{"formula": "InCd6Sb4I3", "sg": "I-4m2", "xc": "r2SCAN+rVV10", "cell volume per atom [Å^3/atom]": 37}
{"formula": "MnTlO2", "sg": "P-1", "xc": "r2SCAN+U", "cell volume per atom [Å^3/atom]": 18}
{"formula": "Hg3As2", "sg": "Ia-3", "case": "no spin", "xc": "r2SCAN+rVV10", "cell volume per atom [Å^3/atom]": 26}
{"formula": "Sc3BO6", "sg": "Cmc2_1", "xc": "r2SCAN+rVV10", "cell volume per atom [Å^3/atom]": 10}
{"formula": "Sc4N3", "sg": "R-3m", "xc": "DFT-r2SCAN", "cell volume per atom [Å^3/atom]": 13}
{"formula": "MgTiVB2N2", "sg": "R3m", "xc": "DFT-r2SCAN", "cell volume per atom [Å^3/atom]": 9}
{"formula": "CdSc2C", "sg": "P4/nmm", "xc": "DFT-PBEsol", "cell volume per atom [Å^3/atom]": 17}
{"formula": "MnSiP5", "sg": "C2/m", "xc": "DFT-r2SCAN", "cell volume per atom [Å^3/atom]": 15}